DFT results

Q: What does PBE give for a neutral yttrium-site vacancy in InN₃ScY (space group P3m1, no. 156) (simulation box of 24 atoms)?
A: The calculated widest gap near the Fermi level is 1.547 eV and the calculated gap between filled and empty levels is 0.000 eV.